Mo0.95Ru0.05S2 in R3m, random alloy | r²SCAN+rVV10 | average Mo–S nearest-neighbor distance 2.40 Å | average Ru–S nearest-neighbor distance 2.37 Å
Ti3Al0.75In0.25C in Pm-3m, randomly substituted solid solution | DFT (r2SCAN) | average Ti–Al nearest-neighbor distance 2.94 Å | average Ti–In nearest-neighbor distance 3.00 Å
Mn0.25Cd0.75Se in F-43m, randomly substituted solid solution | r²SCAN+rVV10 | average Cd–Se nearest-neighbor distance 2.64 Å | average Mn–Se nearest-neighbor distance 2.54 Å
Ni3Si0.75Fe0.25 in Pm-3m, random alloy | DFT (r2SCAN) | average Ni–Si nearest-neighbor distance 2.46 Å | average Ni–Fe nearest-neighbor distance 2.47 Å
Pd0.75Al0.25F3 in R-3c, randomly substituted solid solution | DFT (r2SCAN) | average Al–F nearest-neighbor distance 1.82 Å | average Pd–F nearest-neighbor distance 2.02 Å
Cr0.25Zn0.75O in P63/mmc, randomly substituted solid solution | DFT (r2SCAN) | average Zn–O nearest-neighbor distance 2.08 Å | average Cr–O nearest-neighbor distance 2.10 Å
ScNiPdSn in Fm-3m, randomly substituted solid solution | DFT (r2SCAN) | average Sc–Ni nearest-neighbor distance 2.75 Å | average Sc–Pd nearest-neighbor distance 2.78 Å | average Ni–Sn nearest-neighbor distance 2.73 Å | average Pd–Sn nearest-neighbor distance 2.80 Å
Ga0.104In0.896Se in P-6m2, randomly substituted solid solution | r²SCAN+rVV10 | average first-neighbour In–In interatomic distance 2.78 Å | average In–Ga nearest-neighbor distance 2.63 Å | average In–Se nearest-neighbor distance 2.64 Å | average Ga–Se nearest-neighbor distance 2.47 Å